DFT results

- YNiGe in Pnma, Ta substituting for Y, 1 in 8: DFT (PBEsol) substitution energy 1.7 eV
- AsP3, Se substituting for As in a sheet, 1 in 12: r²SCAN+rVV10 (remark: doubtful) ionization potential 5.5 eV
- VCo₃Ga₂ (110) surface in P4/mmm, slab thickness = 11.4 Å: vdW-DF2 (remark: doubtful: it includes the strain energy of another functional's geometry) surface energy 1.0 J/m²
- TiMnPtAl in F-43m, Ir_Pt defect, 1 out of 8: DFT-LDA (remark: doubtful: the moment doesn't fit the electron count, so bands are partly filled on this k-mesh) net spin moment of the cell 0.781 μB, largest spin moment on one atom 0.821 μB
- TiPtCu4 in F-43m, Pd substituting for Pt, 12.5% Pd: MS-B86bl density of states within about 0.4 eV of the Fermi level 0.499 states/eV per atom
- MnIr₇ in I4/mmm, V_Mn× defect, supercell size: 32 atoms, chemical potential limit: Ir-rich: r²SCAN+rVV10 (remark: doubtful: it includes the strain energy of another functional's geometry) formation energy 2.0 eV
- AlTe (aluminum monotelluride) in Fm-3m: HSE06 hybrid DFT calculated band gap 0.0 eV
- RbCO2 in Pbam, neutral He interstitial, 32-atom cell: PBEsol0 calculated widest gap near the Fermi level 5.497 eV, calculated gap between filled and empty levels 5.497 eV
- Ca₂Ag₃AuGe₂S₈ in P2: DFT (PBEsol) volume 21 Å³ per atom
- BaFeRhAs₂ in I-4m2: DFT (PBEsol) volume 20 Å³ per atom
- Ir₃Rh in P4/mmm: DFT (PBEsol) density of states within about 0.4 eV of the Fermi level 1.011 states/eV per atom
- Ta₂SnTe₆ in C2/m: DFT-LDA density of states within about 0.4 eV of the Fermi level 0.471 states/eV per atom
- CuPS (010) surface in Pnma, slab thickness = 8.8 Å: MS-PBEl density of states within about 0.2 eV of the Fermi level 0.360 states/eV per atom
- tetragonal silver gallium sulfide: r²SCAN+D3(BJ) (remark: doubtful: it includes the strain energy of another functional's geometry) formation energy -0.7 eV per atom [experimental value: formation enthalpy -0.7846 eV/atom (298 K, EMF)]
- ordered Hf₀.₇₅Zr₀.₂₅S₀.₅Se₁.₅ in Cm: SOGGA calculated widest gap near the Fermi level 0.413 eV, calculated gap between filled and empty levels 0.413 eV
- AgCu₂PS₄ in Pmn2₁, Pd_Cu defect, 1 out of 8: r2SCAN meta-GGA net spin moment of the cell 1 μB, largest spin moment on one atom 0.432 μB